- α-nitrogen (No. 205): HSE06+D3 mass density 1.091 g/cm^3, mean nearest-neighbour distance 1.102 Å [measured: density = 1.026 g/cm³ (face-centred cubic, single crystal)]